{"formula": "adsorbed N₂ on Ni–Si-terminated NiSi(010) (lattice constants ordered b < a < c)", "xc": "detailed balance with unit sticking on rev-vdW-DF2", "remark": "this method missed its lab check on binding energies", "log10 of the desorption rate constant in s⁻¹ at 200 °C": 12.0, "log10 of the desorption rate constant in s⁻¹ at 300 °C": 12.5, "log10 of the desorption rate constant in s⁻¹ at 400 °C": 12.8}
{"formula": "MeCpH adsorbed on Rh(111)", "case": "MeCpH: 1-methylcyclopentadiene", "xc": "detailed balance with unit sticking on rev-vdW-DF2", "remark": "this method missed its lab check on binding energies", "log10 of the desorption rate constant in s⁻¹ at 200 °C": -6.4, "log10 of the desorption rate constant in s⁻¹ at 300 °C": -2.1, "log10 of the desorption rate constant in s⁻¹ at 400 °C": 1.0}
{"formula": "SiCl₃CH₂CHCH₂* on the Ni-terminated δ-Ni₂Si(100) surface (axes b < a < c)", "xc": "detailed balance with unit sticking on optB88-vdW//rev-vdW-DF2", "remark": "the same calculation in rev-vdW-DF2 missed its lab check on binding energies", "log10 of the desorption rate constant in s⁻¹ at 200 °C": 0.9, "log10 of the desorption rate constant in s⁻¹ at 300 °C": 4.0, "log10 of the desorption rate constant in s⁻¹ at 400 °C": 6.1}
{"formula": "AlH2Cp adsorbed on Al/Sc-terminated Al3Sc(111)", "xc": "detailed balance with unit sticking on r²SCAN+rVV10//rev-vdW-DF2", "remark": "the same calculation in rev-vdW-DF2 missed its lab check on binding energies; some starts fell apart, so it may be short-lived", "log10 of the desorption rate constant in s⁻¹ at 200 °C": -1.8, "log10 of the desorption rate constant in s⁻¹ at 300 °C": 1.5, "log10 of the desorption rate constant in s⁻¹ at 400 °C": 3.9}
{"formula": "adsorbed atomic Cl on Si-terminated CoSi₂(111)", "xc": "detailed balance with unit sticking on RPBE//rev-vdW-DF2", "remark": "the same calculation in rev-vdW-DF2 missed its lab check on binding energies", "log10 of the desorption rate constant in s⁻¹ at 200 °C": -14.5, "log10 of the desorption rate constant in s⁻¹ at 300 °C": -9.4, "log10 of the desorption rate constant in s⁻¹ at 400 °C": -5.9}
{"formula": "TiF₄/C49-TiSi₂(021) (Si-terminated, a < c < b)", "xc": "detailed balance with unit sticking on optB88-vdW//rev-vdW-DF2", "remark": "the same calculation in rev-vdW-DF2 missed its lab check on binding energies", "log10 of the desorption rate constant in s⁻¹ at 200 °C": 11.6, "log10 of the desorption rate constant in s⁻¹ at 300 °C": 12.1, "log10 of the desorption rate constant in s⁻¹ at 400 °C": 12.5}
{"formula": "CO adsorbed on Al-terminated RuAl(100)", "xc": "detailed balance with unit sticking on r²SCAN+rVV10//rev-vdW-DF2", "remark": "the same calculation in rev-vdW-DF2 missed its lab check on binding energies", "log10 of the desorption rate constant in s⁻¹ at 200 °C": 6.7, "log10 of the desorption rate constant in s⁻¹ at 300 °C": 8.2, "log10 of the desorption rate constant in s⁻¹ at 400 °C": 9.1}
{"formula": "N₂ on the (110) surface of tungsten", "xc": "detailed balance with unit sticking on optB88-vdW//rev-vdW-DF2", "remark": "the same calculation in rev-vdW-DF2 missed its lab check on binding energies", "log10 of the desorption rate constant in s⁻¹ at 200 °C": 0.0, "log10 of the desorption rate constant in s⁻¹ at 300 °C": 2.8, "log10 of the desorption rate constant in s⁻¹ at 400 °C": 4.8}